First-principles data

r2SCAN meta-GGA run on B1 CdSe, Ru at the Cd position, x_Ru = 12.5% finished: calculated occupied-unoccupied gap = 0.000 eV
DFT (PBEsol) run on Mn2V2O7 (P-1), neutral O vacancy (4-fold site), 66-atom cell finished: calculated occupied-unoccupied gap = 0.000 eV
DFT-LDA run on GaIn3Te3Se (Cm), I at the Te position (site 2 of 2), x_I = 16.7% finished: calculated occupied-unoccupied gap = 0.000 eV
DD-r2SCANH run on Cu2GaAlSe4 (I-42m), Br substituting for Se, 1 in 16 finished: calculated occupied-unoccupied gap = 0.000 eV